{"compound": "Ca2RuSi2 (calcium ruthenium silicide)", "space_group": "No. 12", "method": "r²SCAN, harmonic", "r2SCAN-calculated lowest optical vibrational frequency at Γ (minus sign for imaginary modes) [cm^-1]": 113, "highest optical phonon frequency at the Gamma point calculated with r2SCAN without LO/TO splitting [cm^-1]": 362, "DFT (r2SCAN) frequency of the lowest-lying period-doubling lattice mode (imaginary taken as negative) [cm^-1]": 53, "largest imaginary phonon frequency (r2SCAN, given as negative, 0 if none) [cm^-1]": 0, "upper limit of the r2SCAN phonon spectrum [cm^-1]": 383, "mode-averaged phonon frequency ω_avg from the r2SCAN meta-GGA [cm^-1]": 211}